compound	symmetry	theory	result
Ac4Cu3IrO12	P-1	DFT-r2SCAN	volume 13 Å³ per atom
Pt2CuZn	I4/mmm	DFT-r2SCAN	formation energy -0.4 eV per atom